Calculated properties

Sr2PBr (space group R-3m)
functional: r²SCAN+rVV10
cell volume per atom: 31.3 A^3/atom

Sc2CuSi2 (space group P4/mbm)
functional: DFT-r2SCAN
cell volume per atom: 16.5 A^3/atom